Simulation summary

According to WC, LaAuAsH (P3m1) has a theoretical widest gap near the Fermi level of 0.530 eV and a theoretical gap between filled and empty levels of 0.530 eV.
According to HSE06, the point defect Se<sub>Sb</sub> (site 3 of 3) in Ga<sub>4</sub>AlAs<sub>2</sub>Sb<sub>3</sub> (Cm) (1 of 9 replaced) (remark: doubtful: it includes the strain energy of another functional's geometry) has a substitution energy of 0.23 eV.
At the LDA level, TaCu<sub>2</sub>Zn<sub>3</sub> (110) (P4/mmm) (6.0 Å thick) shows a work function of 4.24 eV.
According to LDA, the neutral point defect Vac<sub>Pb</sub> in Cs<sub>2</sub>Pb<sub>2</sub>STe<sub>2</sub> (C2/m) (28-atom supercell, elemental reference states) (remark: doubtful: it includes the strain energy of another functional's geometry) has a defect formation energy of 1.28 eV.
According to HSE06, SrAgO2 (P4/mmm) has a volume of 14.9 Å³ per atom.
At the SevenNet-l3i5 (machine-learned potential) level, BaNi<sub>3</sub> (R-3m) shows an elastic constant C44 of 11.07 GPa and a Poisson's ratio (Hill average) of 0.356.
At the r2SCAN+D3(BJ)-ATM level, the neutral point defect C<sub>Ge</sub> (site 2 of 3) in Ge<sub>3</sub>Si<sub>6</sub>C (Imm2) (periodic cell with 50 atoms) (remark: doubtful: the average over energy may be far from the value at the Fermi level itself, and can even change the other way) shows a density of states within about 0.4 eV of the Fermi level of 0.046 states/eV per atom.
According to PBEsol, Cu<sub>2</sub>MnGeSe<sub>4</sub> (I-42m) has a density of states within about 0.4 eV of the Fermi level of 0.227 states/eV per atom, a spin polarisation near the Fermi level of 12.10 % and a largest spin moment on one atom of 4.028 μB.
According to HSEsol, the point defect Cd<sub>Mg</sub> in Mg<sub>2</sub>Sc<sub>2</sub>Ag<sub>3</sub>Zn (P-4m2) (12.5% Cd-doped) has a density of states within about 0.4 eV of the Fermi level of 0.466 states/eV per atom.
According to HSE06, Zn substituting for Cd in CsAgCdTe2 (I-4m2) (1 in 5) has a theoretical widest gap near the Fermi level of 1.750 eV and a theoretical gap between filled and empty levels of 1.750 eV.
At the r2SCAN level, Ba<sub>5</sub>Sr<sub>4</sub>Mg (P4/mmm) shows a volume of 58.1 Å³ per atom.
At the r2SCAN+rVV10 level, the point defect Mn<sub>Ta</sub> in Ba<sub>4</sub>Ta<sub>2</sub>O<sub>9</sub> (P6<sub>3</sub>/m) (1 of 4 replaced) shows a net spin moment of the cell of 2 μB and a largest spin moment on one atom of 1.858 μB.
At the r2SCANh level, Ca<sub>4</sub>GeS<sub>5</sub> (I4) shows a theoretical band gap of 3.03 eV.
At the HSE06 level, Nb<sub>2</sub>V<sub>2</sub>CN<sub>3</sub> (11-20) (P3m1) (5.8 Å thick) shows a spin polarisation near the Fermi level of -10.69 % and a largest spin moment on one atom of 1.361 μB.
At the PET-OMAD-S (machine-learned potential) level, CaMgGa<sub>2</sub> (Fm-3m) shows a volume of 20.4 Å³ per atom.
According to PBEsol, the point defect Li<sub>Mg</sub> in Mg<sub>2</sub>Pt<sub>9</sub>Ag (P4/mmm) (1 of 4 replaced) has a density of states within about 0.4 eV of the Fermi level of 0.764 states/eV per atom.
At the r2SCAN level, a neutral Al vacancy (6-fold site) in SrLa2Ag2Al7 (C2/m) (36-atom cell) shows a density of states within about 0.4 eV of the Fermi level of 0.448 states/eV per atom.
At the r2SCAN level, the (11-20) surface of Ga4N3P (R3m) (6.7 Å film) shows an ionization potential of 5.35 eV.
At the HISS level, Sr3Bi2S4Te2 (R-3m) shows a theoretical widest gap near the Fermi level of 1.756 eV and a theoretical gap between filled and empty levels of 1.756 eV.
At the PBEsol level, a (100) film of Cu5Zn2Al (about 7 Å thick ({110} on the underlying tetragonal axes), with Ga for the outermost Al) shows a work function of 4.46 eV.
According to OFR2, the point defect Cd<sub>Mo</sub> in Mo<sub>3</sub>Se<sub>4</sub> (R-3) (1 of 12 replaced) (remark: doubtful: it includes the strain energy of another functional's geometry) has a substitution energy of 1.69 eV.
At the SevenNet-0 (machine-learned potential) level, the point defect Cd<sub>Mg</sub> in Mg<sub>2</sub>TaPd<sub>9</sub> (P4/mmm) (1 of 8 replaced) shows a substitution energy of 0.93 eV.
According to PBEsol, Co<sub>2</sub>Cu<sub>5</sub>Al (Pmm2) has a volume of 11.4 Å³ per atom.
According to r2SCAN, the neutral point defect Vac<sub>N</sub> (site 2 of 2) in Sc<sub>4</sub>InN<sub>3</sub> (P6<sub>3</sub>/mmc) (48-atom supercell, elemental reference states) has a defect formation energy of 4.90 eV.